Calculated properties

The reaction In-O + H2 → In-H + H-O of one molecule with one In-O bond in a-In₂O₃ (for one 2.11 Å bond chosen as representative, with 5 O around the In under attack and 4 In around the leaving O, at 99°, 117° and 126° to the bond) was studied in rev-vdW-DF2 on r2SCAN+rVV10 geometries (remark: barely checked against measurements; a learned potential made the glass; other bonds change too; probably about 0.2 eV too low, to judge by coupled cluster on molecules; the search is unsure in glasses with a metal; reducing the cations instead may be far more favourable), where its transition-state energy relative to the gas-phase molecule and pristine glass equals 1.67 eV and its activation energy relative to the molecule's lowest-energy state next to the bond equals 0.30 eV.

An N atom (in C2H6N; bonded to 2 C, and to P of the surface) of reacted Sn(NMe2)4 (split into C6H18N3Sn (on In) and C2H6N (on P)) on pristine InP (110) facet (coverage = 0.68/nm2) was studied in HSE06 ΔSCF on r2SCAN+rVV10 geometries (remark: not checked against measurements; other products may be lower), where its nitrogen 1s binding energy minus that of nitrogen bonded to 2 carbon atoms and one tin atom in gaseous Sn(NMe2)4 equals 0.29 eV.

the reactant adduct in the vapor-phase protolysis step MoO₂(NH₂)Br + NH₃ → MoO₂(NH₂)₂ + HBr (singlet state) was studied in PBE0-D3(BJ)//ωB97X-D3(BJ) (remark: not checked against measurements), where its enthalpy minus the summed enthalpies of the isolated reactants, all at 298 K equals -56.0 kJ/mol.

A Naᵢ-Pt_{Si} pair in silicon (Si) (charge +1, atom: Si with 3 Si at 2.30 to 2.51 Å, 1 Pt at 2.39 Å and 1 Na at 2.58 Å, 2.4 Å from the defect) was studied in r2SCAN ΔSCF (remark: such values missed their lab check; the ground state's spin is unsure; one k-point can split like atoms by about 0.3 eV; the frozen core may make Si's shifts 10 to 20% too large), where its initial-state contribution to the Si 2p core-level shift relative to the perfect crystal equals 0.66 eV.

Within G0W0@ωB97X-D3(BJ)//ωB97X-D3(BJ), gaseous SiCl(NMe2)2 (name: chlorobis(dimethylamido)silicon) (remark: not checked against measurements) is found to have a binding energy of occupied level 7, counted from the highest, with levels of like energy grouped of 11.9 eV, a binding energy of occupied level 8, counted from the highest, with levels of like energy grouped of 12.6 eV, a binding energy of occupied level 9, counted from the highest, with levels of like energy grouped of 12.7 eV, a binding energy of occupied level 10, counted from the highest, with levels of like energy grouped of 12.9 eV, a binding energy of occupied level 11, counted from the highest, with levels of like energy grouped of 13.3 eV and a binding energy of occupied level 12, counted from the highest, with levels of like energy grouped of 14.1 eV.

the reaction MoF6* + SiCl3* → MoF5* + SiCl3F* on Si-terminated Mo5Si3(110) was studied in optB88-vdW//rev-vdW-DF2 (remark: the same calculation in rev-vdW-DF2 missed its lab check; further bonds break past the saddle), where its E_act vs. separately adsorbed reactants equals 1.53 eV.

Within r2SCAN ΔSCF on r2SCAN+rVV10 geometries, a surface O atom (bonded to H and Hf, and to Hf of the adsorbate; 0.2 Å above the adsorbate-free surface's top heavy atom) beside intact adsorbed Hf(OtBu)4 on hydroxylated m-HfO₂(1̄11) slab with 2.3 singly coordinated and 2.3 bridge-bonded OH groups per nm² of surface (coverage = 0.57/nm2) (remark: its lab check passed, but had no case like this) is found to have an O 1s core ionization energy (relative to the vacuum level of the surface with no adsorbate, calibrated using one experimental peak) of 536.80 eV, a ΔBE(O 1s) vs. the substrate peak of 1.60 eV, an O 1s BE shift from the substrate line (initial-state part only) of 0.60 eV and a final-state term of ΔEB(O 1s) relative to the substrate peak of 1.00 eV.

Within PBEsol on HSE06 geometries, Ir_{Zn} in zinc oxide (ZnO) (charge +1, spin 1, about Cs symmetry, nucleus: Zn with 4 O at 1.96 to 1.99 Å, 3.19 Å from the atom with the most spin, mean of 2 alike) is found to have a CQ(⁶⁷Zn) of 8.64 MHz and a spin density integrated over the atom's Voronoi cell of 0.015 electrons.